First-principles data

## Zn$_{11}$Y [I4$_{1}$/amd]
r²SCAN results
remark: metallic, and in good metals electrons carry most of the heat
bulk over shear modulus: 1.80
longitudinal sound speed: 4.78 km/s
transverse sound speed: 2.70 km/s
mean sound speed: 3.00 km/s
Debye temperature: 361 K
minimum lattice thermal conductivity: 0.92 W/(m K)

## Al$_{3}$IrMg$_{3}$Ge$_{2}$ [P-62m]
r²SCAN results
remark: metallic, and in good metals electrons carry most of the heat
bulk over shear modulus: 2.40
longitudinal sound speed: 5.14 km/s
transverse sound speed: 2.66 km/s
mean sound speed: 2.98 km/s
Debye temperature: 342 K
minimum lattice thermal conductivity: 0.87 W/(m K)

## Sn$_{3}$Ag$_{4}$MgSr$_{2}$ [P-4m2]
r²SCAN results
remark: metallic, and in good metals electrons carry most of the heat
bulk over shear modulus: 2.92
longitudinal sound speed: 3.51 km/s
transverse sound speed: 1.70 km/s
mean sound speed: 1.91 km/s
Debye temperature: 194 K
minimum lattice thermal conductivity: 0.45 W/(m K)

## Ti$_{4}$CaO$_{8}$ [P-1]
r2SCAN+U results
bulk over shear modulus: 1.73
longitudinal sound speed: 6.80 km/s
transverse sound speed: 3.89 km/s
mean sound speed: 4.32 km/s
Debye temperature: 543 K
minimum lattice thermal conductivity: 1.4 W/(m K)

## AuLa$_{4}$Se$_{2}$S [P2/m]
r2SCAN+rVV10 results
remark: metallic, and in good metals electrons carry most of the heat
bulk over shear modulus: 2.40
longitudinal sound speed: 4.01 km/s
transverse sound speed: 2.07 km/s
mean sound speed: 2.32 km/s
Debye temperature: 228 K
minimum lattice thermal conductivity: 0.49 W/(m K)

## Al$_{6}$Ge$_{5}$ [R-3c]
r²SCAN results
bulk over shear modulus: 1.48
longitudinal sound speed: 5.97 km/s
transverse sound speed: 3.56 km/s
mean sound speed: 3.95 km/s
Debye temperature: 432 K
minimum lattice thermal conductivity: 0.99 W/(m K)

## WScSr$_{2}$O$_{6}$ [P-1]
r2SCAN+U results
bulk over shear modulus: 2.98
longitudinal sound speed: 6.08 km/s
transverse sound speed: 2.93 km/s
mean sound speed: 3.29 km/s
Debye temperature: 417 K
minimum lattice thermal conductivity: 1.2 W/(m K)

## ordered Sn$_{0.5}$Ge$_{0.5}$O$_{2}$ [Cmmm]
r²SCAN results
bulk over shear modulus: 1.95
longitudinal sound speed: 7.64 km/s
transverse sound speed: 4.22 km/s
mean sound speed: 4.70 km/s
Debye temperature: 635 K
minimum lattice thermal conductivity: 1.8 W/(m K)

## ordered Mg$_{0.8}$Cd$_{0.2}$S [I-4m2]
r²SCAN results
bulk over shear modulus: 2.96
longitudinal sound speed: 5.73 km/s
transverse sound speed: 2.76 km/s
mean sound speed: 3.11 km/s
Debye temperature: 324 K
minimum lattice thermal conductivity: 0.77 W/(m K)

## WCa$_{2}$O$_{5}$ [P2$_{1}$/c]
r²SCAN results
bulk over shear modulus: 1.97
longitudinal sound speed: 6.10 km/s
transverse sound speed: 3.36 km/s
mean sound speed: 3.74 km/s
Debye temperature: 476 K
minimum lattice thermal conductivity: 1.3 W/(m K)

## NiGe [P6/mmm]
r²SCAN results
remark: metallic, and in good metals electrons carry most of the heat
bulk over shear modulus: 2.36
longitudinal sound speed: 5.50 km/s
transverse sound speed: 2.87 km/s
mean sound speed: 3.21 km/s
Debye temperature: 397 K
minimum lattice thermal conductivity: 1.1 W/(m K)

## Ba2SrSi6O12N2 [P-3]
r²SCAN results
bulk over shear modulus: 1.63
longitudinal sound speed: 6.07 km/s
transverse sound speed: 3.52 km/s
mean sound speed: 3.91 km/s
Debye temperature: 489 K
minimum lattice thermal conductivity: 1.3 W/(m K)

## EuCuO2 [R-3m]
r²SCAN results
bulk over shear modulus: 3.88
longitudinal sound speed: 4.77 km/s
transverse sound speed: 2.09 km/s
mean sound speed: 2.36 km/s
Debye temperature: 277 K
minimum lattice thermal conductivity: 0.77 W/(m K)

## BaCuCmTe3 [Cmcm]
r2SCAN+rVV10 results
bulk over shear modulus: 2.14
longitudinal sound speed: 3.00 km/s
transverse sound speed: 1.61 km/s
mean sound speed: 1.80 km/s
Debye temperature: 169 K
minimum lattice thermal conductivity: 0.35 W/(m K)

## GaInZn$_{3}$O$_{6}$ [Cm]
r²SCAN results
bulk over shear modulus: 3.12
longitudinal sound speed: 6.17 km/s
transverse sound speed: 2.92 km/s
mean sound speed: 3.29 km/s
Debye temperature: 430 K
minimum lattice thermal conductivity: 1.3 W/(m K)

## GaRuTa [P-62m]
r²SCAN results
remark: metallic, and in good metals electrons carry most of the heat
bulk over shear modulus: 2.60
longitudinal sound speed: 5.17 km/s
transverse sound speed: 2.60 km/s
mean sound speed: 2.92 km/s
Debye temperature: 349 K
minimum lattice thermal conductivity: 0.93 W/(m K)

## C$_{24}$H$_{22}$Cu$_{2}$I$_{2}$N$_{4}$ [P-1]
r2SCAN+rVV10 results
bulk over shear modulus: 1.78
longitudinal sound speed: 3.35 km/s
transverse sound speed: 1.90 km/s
mean sound speed: 2.11 km/s
Debye temperature: 289 K
minimum lattice thermal conductivity: 0.84 W/(m K)

## Na5P3O10 [C2/c]
r²SCAN results
bulk over shear modulus: 2.03
longitudinal sound speed: 5.61 km/s
transverse sound speed: 3.06 km/s
mean sound speed: 3.41 km/s
Debye temperature: 431 K
minimum lattice thermal conductivity: 1.2 W/(m K)

## Sn$_{5}$O$_{6}$ [P2$_{1}$/c]
r2SCAN+rVV10 results
bulk over shear modulus: 1.19
longitudinal sound speed: 3.46 km/s
transverse sound speed: 2.18 km/s
mean sound speed: 2.39 km/s
Debye temperature: 276 K
minimum lattice thermal conductivity: 0.65 W/(m K)

## RhTaZr$_{2}$ [P4/mmm]
r²SCAN results
remark: metallic, and in good metals electrons carry most of the heat
bulk over shear modulus: 3.00
longitudinal sound speed: 4.70 km/s
transverse sound speed: 2.26 km/s
mean sound speed: 2.54 km/s
Debye temperature: 284 K
minimum lattice thermal conductivity: 0.72 W/(m K)

## ErAsSe [Pnma]
r²SCAN results
remark: metallic, and in good metals electrons carry most of the heat
bulk over shear modulus: 1.50
longitudinal sound speed: 4.39 km/s
transverse sound speed: 2.61 km/s
mean sound speed: 2.88 km/s
Debye temperature: 308 K
minimum lattice thermal conductivity: 0.69 W/(m K)

## TiMn$_{3}$O$_{8}$ [R-3m]
r2SCAN+U+rVV10 results
bulk over shear modulus: 1.48
longitudinal sound speed: 5.88 km/s
transverse sound speed: 3.51 km/s
mean sound speed: 3.88 km/s
Debye temperature: 525 K
minimum lattice thermal conductivity: 1.5 W/(m K)

## Al$_{2}$Mg$_{3}$N$_{4}$ [C2/c]
r²SCAN results
bulk over shear modulus: 1.56
longitudinal sound speed: 9.10 km/s
transverse sound speed: 5.35 km/s
mean sound speed: 5.93 km/s
Debye temperature: 799 K
minimum lattice thermal conductivity: 2.3 W/(m K)

## In$_{2}$Mg$_{3}$La [C2/m]
r²SCAN results
remark: metallic, and in good metals electrons carry most of the heat
bulk over shear modulus: 1.73
longitudinal sound speed: 4.14 km/s
transverse sound speed: 2.36 km/s
mean sound speed: 2.63 km/s
Debye temperature: 265 K
minimum lattice thermal conductivity: 0.57 W/(m K)